Computed values

crystal  symmetry  system  method  result
ZrHfO4  P-1, triclinic  substitutional Ga impurity at the Hf site (Ga_Hf), alloy with an ordered atomic arrangement  r2SCAN  minimum Ga–O interatomic distance in charge state +1 1.93 angstrom; Δr(Ga) from the lattice site, q = +1 0.16 angstrom
hexagonal La2O3  P-3m1  Ga on La's site  r2SCAN  minimum Ga–O interatomic distance in charge state +2 1.84 angstrom; Δr(Ga) from the lattice site, q = +2 0.57 angstrom; minimum Ga–O interatomic distance in charge state 0 1.86 angstrom; Δr(Ga) from the lattice site, q = 0 0.78 angstrom; minimum Ga–O interatomic distance in charge state -2 2.15 angstrom; Δr(Ga) from the lattice site, q = -2 0.40 angstrom